First-principles data

## InGaTe5 [I-4], temperature: 300
r2SCAN+rVV10 results
c-axis lattice thermal conductivity at 300 K from the Boltzmann transport equation with r2SCAN: 2.96 W m-1 K-1

## MgZn2As2 [P-3m1], temperature: 300
DFT (r2SCAN) results
c-axis lattice thermal conductivity at 300 K from the Boltzmann transport equation with r2SCAN: 1.80 W m-1 K-1